Simulation summary

When a surface Ru atom (bonded to O and 9 Ru, and to Cl of the adsorbate; 1.1 Å below the adsorbate-free surface's top heavy atom; one of 3 alike) beside reacted ClF3 (split into Cl (on Ru) and 3 × F (on Ru)) on (2×2)-O_hcp/Ru(0001) at θ_O = 0.25 (coverage 0.99 per nm²) is calculated with r2SCAN on r2SCAN+rVV10 geometries (remark: other products may be lower), the Bader charge of Ru (ground state) is 0.38 e and the Bader charge of Ru (with the core hole, counting its charge) is 0.05 e.

When the H–vacancy complex (H_i–V_O) in cubic yttrium sesquioxide (charge -1) is calculated with DFT (r2SCAN) (remark: leaves out electrons in basins with no nucleus), the Bader charge of Y (one atom 1.2 Å from the defect's centre) is 2.05 e, the Bader charge of O (mean over 2 atoms 1.8 Å from the defect's centre) is -1.47 e, the Bader charge of Y (one atom 2.8 Å from the defect's centre) is 1.84 e, the Bader charge of Y (one atom 2.9 Å from the defect's centre) is 2.05 e, the Bader charge of Y (one atom 3.1 Å from the defect's centre) is 2.19 e and the Bader charge of O (mean over 2 atoms 3.2 Å from the defect's centre) is -1.45 e.

When an O atom (bonded to H and C; accepting an H bond from O) of intact adsorbed hexafluoroacetylacetone (enol) on hydroxylated (-111) surface of monoclinic HfO2 with 2.3 terminal and 2.3 bridging OH groups per nm² (coverage 0.76 per nm²) is calculated with HSE06 ΔSCF on r2SCAN+rVV10 geometries (remark: not checked against measurements; at best metastable, as a reacted form is lower; a bond of the surface opens), the core-level O 1s binding-energy shift (relative to O bonded to H and C in gaseous Hhfac) is -1.63 eV.

When a Hf atom (in C4H14HfN3; bonded to 3 N, and to 2 O of the surface) of the adsorbed product of the step O-Hf(C5H5)(NMe2)2* + NH3 → O-Hf(NH2)(NMe2)2* + CpH (earlier: HfCp(NMe2)3 binds at O-H and loses NMe2 as HNMe2) on low-cristobalite SiO2 (101) facet terminated by single silanols at 4.9/nm² (coverage 0.61 per nm²) is calculated with HSE06 ΔSCF on r2SCAN+rVV10 geometries (remark: not checked against measurements; the product may have lower forms; less sure for a transition metal in a compound), the core-level Hf 4f7/2 binding-energy shift (relative to Hf bonded to 3 N and 5 C in gaseous HfCp(NMe2)3) is 0.69 eV.

When the band of the bend of SiH bonded to three C (mixed with the motion of the slab's own bonds; skeletal bend at C bonded to four Si; the 3rd highest in wavenumber of 3 such; one mode per cell) at the reacting site after the step SiH4(g) → SiH3* + H* (at two bonded surface atoms (bare Si and bare C)) on otherwise hydrogen-covered (11-20) face of 4H-SiC (1.1 nm² cell) is calculated with DFT (PBEsol) (remark: not checked against measurements; the product may have lower forms; less sure, as it couples to atoms that were held), the infrared intensity (per cell, field normal to the surface) is 0.7 km/mol.

We ran DFT (r2SCAN) on an In atom (bonded to 6 O; 3.53 Å from the defect) at an O vacancy holding two H (charge 0; as two H on metals; the missing O was bonded to 2 In, 1 Ga and 1 Zn; nearest metals Ga at 1.8 Å, In at 2.2 Å, In at 2.3 Å, Zn at 2.3 Å and In at 3.6 Å) in a-InGaZnO4 obtained at a quenching rate of 270 K ps⁻¹ (remark: not checked against measurements; a learned potential made the glass; with the core hole its sign may differ) and found that its initial-state In 1s binding-energy shift (relative to its element's mean in the defect-free film) is -0.24 eV and its initial-state In 1s binding-energy shift (relative to the same atom without the defect) is 0.01 eV.

When O-vacancy defect in an a-In-Zn-O film composition of In:Zn = 1:3 (atomic) (153-atom sample no. 6, Fermi level at the conduction band minimum, against ½O2) is calculated with DFT (r2SCAN) (remark: a learned potential made the glass; not checked against measurements; corrected for the glass's own relaxation), the lowest formation energy plus long-range migration barrier (charge +2) is 2.73 eV.

We ran rev-vdW-DF2 on PCl3 on clean NiAl(110) (coverage 1.08 per nm², reacted: split into P (on Al and Ni) and 3 × Cl (on Al and Ni), 3 P-Cl bonds opened) (remark: the same calculation in r2SCAN+rVV10 missed its lab check; other products may be lower) and found that its reactive adsorption energy from the gas (negative if exothermic) is -3.87 eV.

When an isolated system of one neutral mercury atom and one neutral lead atom (lowest electronic state found, relative to the separate atoms) is calculated with scalar-relativistic PBE0 (remark: not checked against measurements), the interaction energy (1 Å apart) is 415.4 eV and the interaction energy (1.1 Å apart) is 268.4 eV.

We ran DFT (r2SCAN) on a suspended 0.45 nm diameter [111]-oriented nanowire of Al (aluminium) in Fm-3m (7 atoms per repeat, 300 K, current along the wire) (remark: not checked against measurements) and found that its ballistic conductance is 2.01 G₀, its ballistic conductance per cross-sectional area is 0.969 ×10¹⁵ S/m², its ratio to the bulk's ballistic conductance per area is 0.689 and its ratio to the bulk's conductivity (at the same constant relaxation time) is 0.606.

When the gas-phase reaction HN(CH3)2 + cyclo[OSiH2OSiH2OSiH2OSiH2] → CH3N(CH3)SiH2OSiH2OSiH2OSiH2OH (second reactant: a molecular model of a siloxane ring of four Si; surface modeled: silica) is calculated with r2SCAN-D4//ωB97X-D3(BJ) (remark: not checked against measurements), the activation enthalpy at 298 K (from separated reactants, singlet path) is 77.5 kJ/mol.

When a 3-atom W cluster on hydroxylated α-Al2O3(0001), with 15.3 bridging OH per nm² (unreacted with the surface) is calculated with rev-vdW-DF2 (remark: the same calculation in r2SCAN+rVV10 missed its lab check; rests on an intact structure that is metastable against reacting with the surface; the flat form isn't level), the energy of the heaped or upright form less the flat-lying form is -0.11 eV.

We ran PBEsol ΔSCF on r2SCAN+rVV10 geometries on an N atom (in C4H12HfN2; bonded to 2 C and Hf; one of 2 alike) of the adsorbed product of the step O-H* + O-Hf(NMe2)3* → (O)2Hf(NMe2)2* + HNMe2 (earlier: Hf(NMe2)4 binds at O-H and loses NMe2 as HNMe2) on hydroxylated hexagonal La2O3(0001), with 10.0 OH per nm² (coverage 0.83 per nm²) (remark: not checked against measurements; one of several forms of this termination; the surface is metastable, as it has a lower form; the product may have lower forms; a little less sure, as it converged slowly) and found that its core-level N 1s binding-energy shift (relative to N bonded to 2 C and Hf in gaseous Hf(NMe2)4) is -2.05 eV.

We ran HSE06//r2SCAN+rVV10 on the removal of one surface atom as SiF(g) on partially F-substituted Si(111):Cl (one Cl per top Si atom, 5.2 Cl nm⁻² exchanged for F) (1.15 nm² cell) (remark: not checked against measurements; an upper bound) and found that its removal energy (at the easiest site found, with any ligands taken from the surface) is 6.07 eV.

When the reaction GeH2* → GeH* + H* (decomposition of an adsorbed fragment; the group's H moves to a surface Ge atom that is bonded to its site) bridging neighbouring atoms of two dimers in one row (Si and Si) on otherwise clean Si0.5Ge0.5(001)-2×1 with its in-plane lattice constant fixed to that of Si (strain −2.0%) (2.36 nm² cell) is calculated with HSE06-D3(BJ)//r2SCAN+rVV10 (remark: r2SCAN+rVV10 missed its lab check on barriers; a state with two lone dangling bonds may have a lower, spin-polarized form; one random arrangement of the alloy; other bonds change too), the reverse barrier is 1.16 eV.

When splitting of chemisorbed SiHI into adsorbed SiI and a hydrogen adatom on Si-terminated Mo3Si(110) is calculated with rev-vdW-DF2 (remark: this method missed its lab check; the top lies below the separated reactants or products), the activation barrier from the adsorbed reactant is 0.23 eV.